Computed values

r2SCAN meta-GGA predicts that InAlP2:O (space group P-4m2) with O substituting 6.25% of P, [O_P] = 1.4×10²¹ cm⁻³ (ordered alloy, periodic dopants in charge state q = 0, undoped lattice parameters from r2SCAN, w/o SOC) (remark: not checked against measurements) has a doping-induced shift of the lowest sublevel of the split conduction band edge (majority spin) of 0.116 eV, a spectral weight (lowest level of the split CB edge, majority spin) of 48 %, a doping-induced shift of the second-lowest sublevel of the split conduction band edge (majority spin) of 0.165 eV and a spectral weight of the second-lowest level into which the conduction band edge splits, majority spin of 27 %. harmonic transition-state theory on optB88-vdW//rev-vdW-DF2 predicts that the loss of one H atom from adsorbed CHCCHCC to the Al/Ru-terminated RuAl(110) surface, leaving CHCCCC* and H* (remark: the same calculation in rev-vdW-DF2 missed its lab check on barriers) has a log10 of the rate constant of the forward reaction in s⁻¹ at 200 °C of -1.1, a log10 of the rate constant of the forward reaction in s⁻¹ at 300 °C of 1.5, a log10 of the rate constant of the forward reaction in s⁻¹ at 400 °C of 3.3 and a log10 of the site-normalized backward rate constant in s⁻¹ at unit coverages, 300 °C of 6.3.